Simulation summary

## HfTi4C2N3 (I4mm)
DFT-r2SCAN results
lattice constant a: 3.070 Å
lattice constant c: 21.77 Å
density: 7.054 g/cm³
mean distance to the nearest neighbour: 2.112 Å
shortest distance between two atoms: 2.035 Å

## NbMoS3Se (Cm), sheet, 1 layer
rVV10 results
remark: doubtful: the gap is so narrow that the bands may be crossed or inverted
calculated band gap: 0.1 eV

## Hf<sub>5</sub>MoRu<sub>4</sub> (P4/mmm, tetragonal), (110) slab, slab thickness = 4.5 Å
DFT-r2SCAN results
work function: 4.0 eV

## Mg<sub>3</sub>Y<sub>3</sub>PtPd<sub>2</sub> (P31m, trigonal), substitutional zinc on the magnesium site, 1-in-9 replacement
DFT-r2SCAN results
lattice constant a: 7.360 Å
lattice constant c: 4.088 Å
mean distance from the doped site to its 12 nearest neighbours: 3.059 Å
change in volume per atom: -1.126 %

## Nb<sub>3</sub>Mo<sub>4</sub> (R3m, rhombohedral), neutral vacant molybdenum site (next to 7 Mo and 7 Nb), supercell size: 28 atoms, chemical potential limit: Mo-rich
MS-B86bl results
remark: doubtful: it includes the strain energy of another functional's geometry
formation energy: 4.7 eV

## Rb2PdI6 (I4/m)
BLYP results
remark: doubtful: the gap is so narrow that the bands may be inverted
hole mass (harmonic mean over directions): 1.044 m_e

## SnGe<sub>3</sub> (R-3, rhombohedral), (11-20) slab, slab thickness = 5.2 Å
DFT-HSE06 results
density of states within about 0.2 eV of the Fermi level: 0.274 states/eV per atom

## Ga<sub>5</sub>NPAs<sub>3</sub> (Imm2, orthorhombic), (010) slab, slab thickness = 7.6 Å
DFT-HSE06 results
surface energy: 0.6 J/m²

## YRh<sub>3</sub>B<sub>2</sub> (P6/mmm, hexagonal), substitutional nitrogen on the boron site, 1-in-12 replacement
r2SCAN+SOC results
density of states within about 0.4 eV of the Fermi level: 0.356 states/eV per atom

## Ta4Al5 (I4/mmm), neutral H interstitial, 27-atom cell, Ta-rich
r2SCAN+SOC results
remark: doubtful: it includes the strain energy of another functional's geometry
formation energy: 0.3 eV

## fluorite-type CoSi<sub>2</sub> (Fm-3m, cubic), substitutional rhenium on the silicon site, 1-in-16 replacement
SCAN+rVV10 results
density of states within about 0.4 eV of the Fermi level: 0.299 states/eV per atom

## Zr<sub>3</sub>In (P6<sub>3</sub>/mmc, hexagonal)
WC results
remark: doubtful: the average over energy may be far from the value at the Fermi level itself, and can even change the other way
density of states within about 0.4 eV of the Fermi level: 0.972 states/eV per atom

## LaAuZnAs<sub>2</sub> (P3m1, trigonal)
vdW-DF3-opt1 results
remark: doubtful: it includes the strain energy of another functional's geometry
formation energy: -0.7 eV per atom

## CdHgTe<sub>2</sub> (P3m1, trigonal), substitutional zinc on the mercury site (site 2 of 2), 1-in-8 replacement
PET-OMat-S+D3(BJ) (machine-learned potential) results
substitution energy: -0.5 eV

## Ca<sub>2</sub>RhAl<sub>3</sub> (R-3m, rhombohedral), substitutional strontium on the calcium site, 1-in-8 replacement
DFT-PBEsol results
density of states within about 0.4 eV of the Fermi level: 0.522 states/eV per atom

## SrMnSi, (100)-cut slab, approximately 10 Å thick, indexed in the ordered unit cell, with Ca on the outermost Sr sites
DFT-HSE06 results
remark: doubtful
work function: 3.3 eV

## Sn2SeSO10 (C2, #5)
DFT-r2SCAN results
density: 4.377 g/cm³
mean distance to the nearest neighbour: 1.667 Å
lattice constant a: 6.982 Å
lattice constant b: 8.546 Å
lattice constant c: 7.138 Å
β of the conventional cell: 115.1 °

## Pt5Cu3 (R-3m)
DFT-PBEsol results
formation energy: -0.1 eV per atom

## CuWO<sub>4</sub> (P2<sub>1</sub>/c, monoclinic), (001) slab, slab thickness = 5.3 Å
PBEsol+DMFT results
remark: not the ground state
largest lasting moment of a d shell in the paramagnet: 0.852 μB
largest instantaneous moment of a d shell: 0.944 μB

## ZnPb<sub>3</sub>S<sub>4</sub> (Pm-3m, cubic)
DFT-HSE06 results
remark: doubtful: it includes the strain energy of another functional's geometry
energy of mixing from PbS and ZnS in the Fm-3m structure: 149.8 meV/atom

## SrIr<sub>2</sub>In<sub>2</sub> (I4/mmm, tetragonal)
MVS results
density of states within about 0.2 eV of the Fermi level: 0.396 states/eV per atom

## Hf2ZrS4Se2 (Cm)
HISS+SOC results
calculated smallest direct gap: 1.975 eV
hole mass (harmonic mean over directions): 0.348 m_e

## MnGa<sub>4</sub> (Im-3m, cubic), substitutional platinum on the gallium site, 1-in-32 replacement
DFT-PBEsol results
density of states within about 0.4 eV of the Fermi level: 0.350 states/eV per atom
net spin moment of the cell: 0.000 μB
largest spin moment on one atom: 0.787 μB

## PbSi<sub>2</sub>C<sub>3</sub> (P3m1, trigonal), substitutional phosphorus on the silicon site (site 1 of 4), 1-in-12 replacement
PET-MAD-S 1.6 (machine-learned potential) results
substitution energy: 1.0 eV

## NbMoRuC (P-6m2, hexagonal), (11-20) slab, slab thickness = 4.5 Å
vdW-DF3-opt1 results
calculated band gap: 0.0 eV

## RbBC4N4 (I41/a), Ge substituting for B, 1 in 4
DFT-r2SCAN results
net spin moment of the cell: 1 μB

## Y<sub>2</sub>HfGa<sub>2</sub> (P4/mbm, tetragonal)
DFT-PBEsol results
volume: 22 Å³ per atom

## Cu3NiTe4 (P-43m)
HSEsol results
remark: doubtful: the k-mesh, or the interpolation on it, may be too coarse
elastic constant C11: 21.01 GPa
elastic constant C12: 8.99 GPa
elastic constant C44: -0.04 GPa

## W<sub>2</sub>RuNi (I4/mmm, tetragonal)
DFT-r2SCAN results
density of states within about 0.2 eV of the Fermi level: 0.438 states/eV per atom
mean Fermi velocity: 6.743 10⁵ m/s

## RbCdGeAs2 (P-1), neutral Xe interstitial, 40-atom cell
DFT-HSE06 results
calculated widest gap near the Fermi level: 1.271 eV
calculated gap between filled and empty levels: 1.271 eV

## CaZnSn (Pnma, orthorhombic), (001) slab, slab thickness = 15.9 Å
DFT-r2SCAN results
remark: doubtful
work function: 2.5 eV

## GaBN<sub>2</sub> (P3m1, trigonal), (11-20) slab, slab thickness = 5.7 Å
DFT-PBEsol results
calculated band gap: 2.0 eV